Computed values

| formula | case | functional | remark | result |
|---|---|---|---|---|
| O vacancy with 2 of its neighboring O swapped for 2 N, near the a-HfO2/a-In2O3 interface | within non-crystalline HfO2, 2.0 Å from interface no. 1 | hybrid DFT (HSE06) | one site in one model; this method missed its lab check | Fermi-contact term A_iso for N-14, atom of highest spin density, q = +1 22.6 MHz |
| near-interface N_O with added H in a-SiO2/a-InGaZnO4 (model 2) | within non-crystalline InGaZnO4, 1.5 Å from interface no. 1 | hybrid DFT (HSE06) | one site in one model; the passivant doesn't stay bonded at the defect; its depth differs with its charge; this method missed its lab check | Fermi-contact term A_iso for N-14, atom of highest spin density, q = +4 19.6 MHz |